Simulation summary

Compound & Symmetry & Method & Result \\
\hline
Br$_2$NbSe$_2$ & P-1, triclinic & r2SCAN+rVV10 & hole mass in the heaviest direction 6.51 mₑ; holes' distance to the next band at their edge 1.12 eV; electrons' least distance to the next band, among the states near their edge 0.59 eV; holes' least distance to the next band, among the states near their edge 0.78 eV; mean hole mass within the layers 3.65 mₑ \\
Br$_4$In$_3$Tl & Pmm2, orthorhombic & r2SCAN & hole mass in the heaviest direction 1.71 mₑ; holes' distance to the next band at their edge 0.46 eV; electrons' least distance to the next band, among the states near their edge 0.77 eV; holes' least distance to the next band, among the states near their edge 0.43 eV; distance from the electrons' edge to the other spin's 0.00 eV; distance from the holes' edge to the other spin's 0.00 eV \\
Cu$_2$S$_2$SeSi & Imm2, orthorhombic & r2SCAN & hole mass in the heaviest direction 14.35 mₑ; holes' distance to the next band at their edge 0.92 eV; electrons' least distance to the next band, among the states near their edge 1.73 eV; holes' least distance to the next band, among the states near their edge 0.37 eV; mean mass of the heavier carrier 0.85 mₑ \\
ordered TlI$_{0.75}$Br$_{0.25}$ & Im-3m, cubic & r2SCAN+rVV10 & hole mass in the heaviest direction 0.59 mₑ; holes' distance to the next band at their edge 0.00 eV; electrons' least distance to the next band, among the states near their edge 0.00 eV; holes' least distance to the next band, among the states near their edge 0.00 eV; greatest mass of either carrier in any direction 0.59 mₑ; greater of the two carriers' density-of-states masses 1.46 mₑ \\
demicheleite-(Cl) (bismuth sulfochloride) & Pnma, orthorhombic & r2SCAN+rVV10 & hole mass in the heaviest direction 1.79 mₑ; holes' distance to the next band at their edge 0.59 eV; electrons' least distance to the next band, among the states near their edge 0.39 eV; holes' least distance to the next band, among the states near their edge 0.30 eV; mean mass of the heavier carrier 0.94 mₑ; contrast between the electrons' and the holes' directions 12.5 \\
GeKP & P6$_3$mc, hexagonal & r2SCAN+rVV10 & hole mass in the heaviest direction 2.23 mₑ; holes' distance to the next band at their edge 1.08 eV; electrons' least distance to the next band, among the states near their edge 0.23 eV; holes' least distance to the next band, among the states near their edge 0.98 eV; mean mass of the heavier carrier 0.43 mₑ; contrast between the electrons' and the holes' directions 30.4 \\
Ac$_2$O$_2$Te & Amm2, orthorhombic & r2SCAN+rVV10 & hole mass in the heaviest direction 7.68 mₑ; holes' distance to the next band at their edge 0.21 eV; electrons' least distance to the next band, among the states near their edge 0.52 eV; holes' least distance to the next band, among the states near their edge 0.06 eV; distance from the electrons' edge to the other spin's 0.00 eV; distance from the holes' edge to the other spin's 0.00 eV \\
potassium arsenite & Pbcm, orthorhombic & r2SCAN & hole mass in the heaviest direction 7.96 mₑ; holes' distance to the next band at their edge 0.01 eV; electrons' least distance to the next band, among the states near their edge 0.00 eV; holes' least distance to the next band, among the states near their edge 0.00 eV; mean mass of the heavier carrier 7.21 mₑ; ratio of the heavier carrier's mean mass to the lighter one's 3.10 \\